Calculated properties

Task: estimate the transition-state theory on rev-vdW-DF2//r²SCAN+rVV10 result for the reaction Ru(EtCp)2 → C14H17Ru* + H* (by C-H scission; Ru(EtCp)2 = bis(ethylcyclopentadienyl)ruthenium) at a full inhibitor layer of benzenethiol (bound by PhSH → C6H5S* + ½ H2; 1.9 per nm²) on bare Ru(0001) (1.57 nm² cell, gas at 10 Pa) (remark: not checked against measurements; assumes that the H is carried off; the inhibitors move aside, over an unknown barrier; with estimated vibrations).
Answer: log10 of the net rate per site in s⁻¹ at 150 °C, for this reaction in the absence of competing ones -4.7, log10 of the net rate per site in s⁻¹ at 250 °C, for this reaction in the absence of competing ones -4.2 and log10 of the net rate per site in s⁻¹ at 350 °C, for this reaction in the absence of competing ones -3.7

Task: estimate the transition-state theory on r²SCAN+rVV10 result for the reaction O-H* + HfCl4 → O-HfCl3* + HCl at a full inhibitor layer of butylamine (bound by BuNH2 + OH* → C4H10N* + H2O; 4.2 per nm²) on a-HfO2 (6.7 OH/nm²) (1.19 nm² supercell, gas pressure 10 Pa) (remark: not checked against measurements; from a constrained structure, not a true saddle; one patch of a glass that a learned potential made; the top may be a constrained point on the way into the layer; with estimated vibrations).
Answer: log10 of the net rate per site in s⁻¹ at 150 °C, for this reaction in the absence of competing ones 2.4, log10 of the net rate per site in s⁻¹ at 250 °C, for this reaction in the absence of competing ones 1.8 and log10 of the net rate per site in s⁻¹ at 350 °C, for this reaction in the absence of competing ones 1.4

Task: estimate the transition-state theory on r²SCAN+rVV10 result for the reaction [C11H26NSi]* + HfCp(NMe2)3 → NMe2* + [C11H26NSi]Hf(C5H5)(NMe2)2* (HfCp(NMe2)3 = (cyclopentadienyl)tris(dimethylamido)hafnium) at a full inhibitor layer of (dimethylamino)dimethyl(octyl)silane (bound by SiMe2(nOct)(NMe2) → SiC11H26N* + CH3*; 1.3 per nm²) on bare W(110) surface (1.48 nm² supercell, gas pressure 10 Pa) (remark: not checked against measurements; from a constrained structure, not a true saddle; the final products' energy is unknown; with estimated vibrations).
Answer: log10 of the net rate per site in s⁻¹ at 150 °C, for this reaction in the absence of competing ones -47.3, log10 of the net rate per site in s⁻¹ at 250 °C, for this reaction in the absence of competing ones -39.6 and log10 of the net rate per site in s⁻¹ at 350 °C, for this reaction in the absence of competing ones -34.4

Task: estimate the transition-state theory on rev-vdW-DF2//r²SCAN+rVV10 result for the reaction [C4H10O3P]* + Mo(CO)6 → [C4H10O3P]Mo(CO)5* + CO at a full inhibitor layer of butylphosphonic acid (bound by BuPO3H2 → PC4H10O3* + ½ H2; 5.6 per nm²), less one molecule per cell, on clean TiN(100) (1.78 nm² supercell, gas pressure 10 Pa) (remark: not checked against measurements; from a constrained structure, not a true saddle; its electronic state is in doubt; the final products' energy is unknown; with estimated vibrations).
Answer: log10 of the net rate per site in s⁻¹ at 150 °C, for this reaction in the absence of competing ones -45.7, log10 of the net rate per site in s⁻¹ at 250 °C, for this reaction in the absence of competing ones -37.4 and log10 of the net rate per site in s⁻¹ at 350 °C, for this reaction in the absence of competing ones -31.7

Q: What does transition-state theory on optB88-vdW//r²SCAN+rVV10 give for the reaction [C6H6N]* + RuCpEt(CO)2 → Et* + [C6H6N]Ru(C5H5)(CO)2 (RuCpEt(CO)2 = dicarbonyl(cyclopentadienyl)(ethyl)ruthenium) at a full inhibitor layer of aniline (bound by aniline → C6H6N* + ½ H2; 5.4 per nm²) on bare Cu(111) surface (1.48 nm² supercell, gas pressure 10 Pa) (remark: not checked against measurements; a surface atom is drawn up, over an unknown barrier; an inhibitor lifts off the surface, over an unknown barrier; from a constrained structure, not a true saddle; the final products' energy is unknown; with estimated vibrations)?
A: The log10 of the net rate per site in s⁻¹ at 150 °C, for this reaction in the absence of competing ones is -31.4, the log10 of the net rate per site in s⁻¹ at 250 °C, for this reaction in the absence of competing ones is -25.8 and the log10 of the net rate per site in s⁻¹ at 350 °C, for this reaction in the absence of competing ones is -21.9.

Task: estimate the transition-state theory on rev-vdW-DF2//r²SCAN+rVV10 result for the reaction O-[C3H9Si]* + Ta(NtBu)(NMe2)3 → O-Ta(NtBu)(NMe2)2* + [C3H9Si]NMe2 (Ta(NtBu)(NMe2)3 = (tert-butylimido)tris(dimethylamido)tantalum) at a full inhibitor layer of (dimethylamino)trimethylsilane (bound by SiMe3(NMe2) + H* → SiC3H9* + C2H7N; 2.8 per nm²) on a-SiO2 (4.1 OH/nm²) (1.45 nm² supercell, gas pressure 10 Pa) (remark: not checked against measurements; from a constrained structure, not a true saddle; one patch of a glass that a learned potential made; the slab has a lower form; with estimated vibrations).
Answer: log10 of the net rate per site in s⁻¹ at 150 °C, for this reaction in the absence of competing ones -30.6, log10 of the net rate per site in s⁻¹ at 250 °C, for this reaction in the absence of competing ones -25.6 and log10 of the net rate per site in s⁻¹ at 350 °C, for this reaction in the absence of competing ones -22.1